Computed values

Mn3ZnC2 (No. 194), spin-restricted | r²SCAN | DOS near EF (about ±0.4 eV) 1.113 states/eV per atom | total energy relative to the ferromagnetically initialized calculation 699.4 meV per Mn atom
Ag2SbF8 (No. 12) | rev-vdW-DF2 | DOS near EF (about ±0.4 eV) 0.275 states/eV per atom
HfVSe3Te (Pm), spins alternating (001) planes | rev-vdW-DF2 | DOS near EF (about ±0.4 eV) 0.594 states/eV per atom | spin polarization near EF 5.05 % | highest spin moment of any atom 1.313 μB | energy relative to the ferromagnetically initialized configuration 38.61 meV per V atom
Sc5SiSe4S (C2/m), -1% biaxial strain in the (001) plane | LDA | DOS near EF (about ±0.4 eV) 0.249 states/eV per atom
SrFe7O12 (No. 204) | PBEsol | DOS near EF (about ±0.4 eV) 0.849 states/eV per atom | spin polarization near EF -76.06 % | highest spin moment of any atom 2.652 μB
Sn3Si5C6Ge2 (P3m1), +1.6% biaxial strain in the (0001) plane, other dimensions held | HSE06 | DOS near EF (about ±0.4 eV) 0.080 states/eV per atom
Mn6Fe3Co2Ni (Cm), +1.5% biaxial strain in the (001) plane, other dimensions held | r²SCAN | DOS near EF (about ±0.4 eV) 1.323 states/eV per atom | E_strained − E_unstrained 9.827 meV/atom | half-trace of the in-plane stress tensor (compression negative) 9.799 GPa
Ta4V2Ge5 (No. 72) | PBEsol | DOS near EF (about ±0.4 eV) 0.578 states/eV per atom
SrCa3Ru2Ga2 (No. 8), +1.12% shear deformation between [010] and [100] | PBEsol | DOS near EF (about ±0.4 eV) 0.677 states/eV per atom | E_strained − E_unstrained 0.214 meV/atom | σ_shear 0.203 GPa
Mo2ZrSnS8 (No. 38) | rVV10 | DOS near EF (about ±0.4 eV) 0.429 states/eV per atom | spin polarization near EF 2.91 % | highest spin moment of any atom 0.517 μB
Ta12RhAuSb2 (No. 25), biaxial ε∥ = -0.8%, (001) plane | r2SCAN+SOC | DOS near EF (about ±0.4 eV) 0.732 states/eV per atom | E_strained − E_unstrained 3.301 meV/atom | half-trace of the in-plane stress tensor (compression negative) -3.771 GPa
Ge10SiC (No. 8), at 2 GPa | r2SCAN+SOC | DOS near EF (about ±0.4 eV) 0.078 states/eV per atom
Bi4S3 (R-3m) | LDA | DOS near EF (about ±0.4 eV) 0.157 states/eV per atom
TaWSSe3 (P-3m1) | HSE06+D3(BJ) | DOS near EF (about ±0.4 eV) 0.271 states/eV per atom | Voigt–Reuss–Hill shear modulus 43.48 GPa | modulus of elasticity (Hill average) 107.7 GPa | single-crystal elastic constant C11 211.1 GPa | single-crystal elastic constant C12 61.40 GPa | single-crystal elastic constant C13 12.18 GPa
VFe5S8 (No. 6), at 20 GPa | HSEsol | DOS near EF (about ±0.4 eV) 0.213 states/eV per atom
neptunium disilicide (No. 15) | r²SCAN | DOS near EF (about ±0.4 eV) 0.797 states/eV per atom | highest spin moment of any atom 3.694 μB
ZnMoN2 (No. 156) | LDA | DOS near EF (about ±0.4 eV) 0.489 states/eV per atom
La2MnPt3As4 (No. 115), collinear AFM, moments changing sign from one (001) plane to the next | HSE06 | DOS near EF (about ±0.4 eV) 0.243 states/eV per atom | highest spin moment of any atom 4.290 μB
Ir2Pb5 (C2/c), on the lattice of Ir2In5 | OFR2 | DOS near EF (about ±0.4 eV) 0.528 states/eV per atom
Mn3Pd5 (No. 10) | HSE06 | DOS near EF (about ±0.4 eV) 0.254 states/eV per atom | highest spin moment of any atom 4.405 μB; vs measured: Mn3Pd5 (orthorhombic, Cmmm): ordered moment = 3.4 μB (powder, for Mn, other of two inequivalent Mn sites, neutron diffraction)
cubic scandium dodecaboride | r²SCAN | DOS near EF (about ±0.4 eV) 0.077 states/eV per atom
Mg2Hf2SbAs (No. 63), biaxial ε∥ = -1%, (001) plane | PBEsol | DOS near EF (about ±0.4 eV) 0.423 states/eV per atom | E_strained − E_unstrained 2.809 meV/atom | half-trace of the in-plane stress tensor (compression negative) -2.147 GPa
L10 MnGa (No. 123), uniaxial strain ε = +3% along [110] | OFR2 (remark: not the ground state) | DOS near EF (about ±0.4 eV) 0.894 states/eV per atom | highest spin moment of any atom 2.485 μB
Pd3Ni13 (No. 187), at 5 GPa | HSE06 | DOS near EF (about ±0.4 eV) 0.392 states/eV per atom | spin polarization near EF -49.41 % | highest spin moment of any atom 1.108 μB